First-principles data

Crystal; Space group; System; Theory; Remark; Result
Nb₄Si₃; I4/mmm; -; mBEEF; -; average DOS within approximately ±0.4 eV of the Fermi level 0.514 states/eV per atom
MgCN₂; R3̄m; (101̄0) facet, 6.6 Å film; DFT-PBEsol; -; surface formation energy 1.46 J m⁻²
CdI2-type HfS₂; -; Rh substituting for Hf, 1 in 9; DFT (LDA); doubtful: it includes the strain energy of another functional's geometry; substitution energy E_sub 4.42 eV
La₈GeSe₇; I4/mmm; neutral H at an interstitial site, 32-atom cell, from the pure elements; DFT-PBEsol; -; formation energy E_f -0.09 eV
ordered Hf₀.₂₅Ti₀.₇₅O₂; Cm; -; DFT-HSE06; -; "theoretical widest band gap in the vicinity of the Fermi level 3.816 eV; theoretical HOMO-LUMO gap 3.816 eV"
TiCoSn; Pnma; Cd substituting for Sn, 1 in 8; DFT-r2SCAN; -; substitution energy E_sub 1.36 eV
Hf₄GaC₂Se; P6̄m2; Pb substituting for Ga, 1 in 4; DFT-PBEsol; -; average DOS within approximately ±0.4 eV of the Fermi level 0.234 states/eV per atom
In2S3; -; Br substituting for S (site 3 of 3) in a sheet, 1 in 12; DFT-HSE06; doubtful; "total magnetic moment per cell 0.000 μB; largest local spin magnetic moment μ_spin 0.000 μB"
Sc₆Ru₅Fe; C2/m; Os substituting for Ru (site 1 of 3), 1 in 10; PET-OMat-S (machine-learned potential); -; substitution energy E_sub 0.32 eV
HfCo4As2; P42/mnm; (100) surface, 7.0 Å film; DFT-PBEsol; -; surface formation energy 2.18 J m⁻²
Rb₂GeF₆; P6₃mc; neutral F vacancy (5-fold site), 36-atom cell; DFT-PBEsol; -; "total magnetic moment per cell 1 μB; largest local spin magnetic moment μ_spin 0.165 μB"
Pb₂HgF₆; Immm; -; r2SCAN+rVV10; doubtful: it includes the strain energy of another functional's geometry; formation energy from the elements -2.28 eV atom⁻¹